Crystal	System	Functional	Remark	Result
near-interfacial V_O in an amorphous Al2O3/InGaZnO4 bilayer, both layers amorphous	0.4 Å deep in a-Al2O3, measured from interface 2	DFT (r2SCAN)	one site in one model; one charge is only metastable; the defect moves or rebonds away from this site; includes a wider rearrangement of the stack; an unsure charge correction; a lower structure may be missing; the same calculation in HSE06 missed its lab check	ε(+2/0) − E_VBM, a-InGaZnO4 2.85 eV
C substituting for O, with H added, near the a-SiO2/a-InGaZnO4 interface	6.7 Å deep in a-InGaZnO4, measured from interface 2	DFT (r2SCAN)	one site in one model; a metastable level in HSE06; the glass itself may hold the carrier; includes a wider rearrangement of the stack; an unsure charge correction; the same calculation in HSE06 missed its lab check	ε(+4/+3) − E_VBM, a-InGaZnO4 1.16 eV